* barium gallium oxide (Ba5Ga6O14) (Cmc2_1): DD-RSH-CAM with spin-orbit coupling calculated electronic band gap 6.3 eV
* ordered Mn2Ga0.5Al2.5 (P4/mmm): r2SCAN formation energy per atom -0.2 eV per atom
* rubidium silver hafnium telluride (RbAgHfTe3) (P2_1/m): perturbation theory (r²SCAN) high-frequency dielectric constant used as input to AMSET 8.5
* delafossite CuCoO2 (R-3m): r2SCAN theoretical density 6.56 g/cm^3, decomposition energy (negative if stable) -57 meV per atom, cohesive energy per atom 4.69 eV per atom
* MnAl12 intermetallic (Im-3): r2SCAN spectral bandwidth of optical hyperbolicity 0.00 eV, chroma C* 1, CIELAB L* 89.4, red–green coordinate a* -1, b* -1, minimum plasma frequency over polarization directions 4.44 eV
* Li5Mg2Ag5 (C2/m), (201) surface: r2SCAN WF 3.1 eV
* niobium tin carbide (Nb4SnC2) (Cmcm): r2SCAN net magnetic moment μ 0.0 μB/atom
* SnV2O6 (P-31m): r²SCAN+DMFT at 600 K relative resistivity variation (assumed scattering rate 1/τ → 0.1/τ) 29 %, electronic thermal conductivity κe in the paramagnetic state at 600 K from DMFT 2.7 W/m·K
* cinnabar (mercury(II) sulfide) (P3_221): r²SCAN+rVV10 calculated electronic band gap 1.6 eV [expt.: band gap 2.0 eV (hexagonal, 300 K)]
* ZnGaPS (R3m): HSE06+D3 low-frequency dielectric constant 9
* Bi24O33(AsO4)2 (P222): r2SCAN electronic contribution to the dielectric constant 5.50, lowest optic-mode frequency ω_opt,min 22 cm^-1, highest optical phonon frequency for q → 0 including the nonanalytic term 784 cm^-1
* CsCl-type PdIn: PBEsol phonon contribution to the resistivity at T = 300 K along the best-conducting axis 11.84 uOhm cm, resistivity anisotropy ρ_max/ρ_min 1.00, resistivity due to phonon scattering at 77 K, calculated with Ziman's formula 2.63 uOhm cm, phonon-limited (1/ρ)(dρ/dT) at T = 300 K 0.341 % per K, electron mean free time in the Drude model at 300 K 6.8 fs, PBEsol plasma energy 7.80 eV
* Ba3Sc2WO9 (P-3m1): r2SCAN V/N 14 Å^3/atom
* iridium vanadium oxide (IrVO5) (C2/c): r²SCAN+U V/N 13 Å^3/atom
* MgCdTe2 (P-4m2): r²SCAN+rVV10 r2SCAN-BTE phonon thermal conductivity at 300 K, maximised over all directions 5.51 W/m·K
* Hg2Zn2Te3Se (C2): r²SCAN's bands fitted to HSE06's (with spin-orbit coupling) band gap used in the calculation (HSE06 with spin-orbit coupling) 0.74 eV
* Y4GeSe3 (I4/mmm): r2SCAN formation energy per atom -1.9 eV per atom
* chalcopyrite magnesium germanium diphosphide, bands: hse06, direction: fastest, kelvin: 300, field: 100, length: 50, screening: 0.0169, height: 0.09: ensemble Monte Carlo (on r²SCAN's valleys corrected by HSE06, with an input set by hand) (remark: with an input chosen by hand) maximum electron drift velocity 0.50 10⁷ cm/s, field strength at which the electron drift velocity rises to 90% of its maximum 43 kV/cm, drop in electron drift velocity from its peak to its value at twice the peak field 3 %, electron drift velocity under an applied field of 100 kV/cm 0.50 10⁷ cm/s, average carrier energy for electrons under a 100 kV/cm applied field 0.099 eV, electron v_avg from x = 0 to 50 nm under an applied field of 100 kV/cm 0.52 10⁷ cm/s
* Ag2GeTe2Se (Cmc21): r2SCAN net magnetic moment μ 0.0 μB/atom
* PmCuOSe (P4/nmm): HSE06 (remark: 4f levels left out) calculated electronic band gap 2.5 eV
* K2BeSe2 (Ibam), (011) surface: r2SCAN surface energy γ 0.3 J/m²
* Na2ZrTe3 (C2/m): r2SCAN calculated electronic band gap 1.0 eV
* Ga2GeSe (I-42d): r²SCAN+rVV10, without spin-orbit coupling, over all directions effective mass of electrons 0.06 m_e
* Ba8In8O19 (Cm): PBE0, of the electrons alone, at long wavelengths n_max − n_min 0.046, refractive index n 2.014
* FeCo5 intermetallic (P-3m1), (10-13) face: r2SCAN surface energy γ 2.7 J/m²
* W2N3 (P63/mmc): r²SCAN, for the best-conducting or the mean polarisation (remark: above a zero of ε1 at 1.01 eV that is too damped to count) lowest plasmon energy for the most conductive or the average polarisation 16.07 eV
* Ca2Ge3O8 (C2/m): r²SCAN+U κL along a at 300 K (BTE, r2SCAN+U) 7.45 W/m·K, lattice thermal conductivity along the b axis at 300 K (BTE, r2SCAN+U) 6.05 W/m·K, c-axis lattice thermal conductivity at 300 K from the Boltzmann transport equation with r2SCAN+U 10.04 W/m·K, phonon thermal conductivity κph in the direction where it is highest, from the Boltzmann equation with r2SCAN+U at 300 K 10.10 W/m·K, thermal-conductivity-weighted median phonon mean free path Λ50 at 300 K (Boltzmann transport, r2SCAN with Hubbard U) 43.0 nm, average lattice thermal conductivity of the isotopically pure crystal at 300 K (BTE, r2SCAN+U) 7.70 W/m·K
* DyNi2B2 (C2/c): r2SCAN formation energy per atom -0.6 eV per atom
* CuHg2AlS4 (I-4): perturbation theory (r²SCAN) high-frequency dielectric constant used as input to AMSET 8.4
* Mg2HgZn2Se5 (I-4m2): r2SCAN bulk modulus K 55 GPa
* Sc6As5Se (C2/m): r2SCAN bulk resistivity at room temperature 16 uOhm cm
* Dy2RhGa3 intermetallic (Cm): r²SCAN with the coupling to phonons γ (r2SCAN, with SOC correction if any) 12.40 mJ/(mol K²)